Calculated properties

KErTe2 (space group R-3m, No. 166); r2SCAN+rVV10; rms displacement along one axis at 298 K (K) 0.137 Å; rms displacement along one axis at 298 K (Er) 0.104 Å; rms displacement along one axis at 298 K (Te) 0.104 Å
Ti2Fe3Sb2 (space group R3m, No. 160); DFT (r2SCAN); rms displacement along one axis at 298 K (Ti) 0.069 Å; rms displacement along one axis at 298 K (Fe) 0.066 Å; rms displacement along one axis at 298 K (Sb) 0.063 Å
Cs2Li3GaO4 (space group Ibam, No. 72); DFT (r2SCAN); rms displacement along one axis at 298 K (Cs) 0.146 Å; rms displacement along one axis at 298 K (Li) 0.113 Å; rms displacement along one axis at 298 K (Ga) 0.085 Å; rms displacement along one axis at 298 K (O) 0.102 Å
strontium lutetium oxide (space group Cmcm, No. 63); DFT (r2SCAN); rms displacement along one axis at 298 K (Sr) 0.078 Å; rms displacement along one axis at 298 K (Lu) 0.065 Å; rms displacement along one axis at 298 K (O) 0.077 Å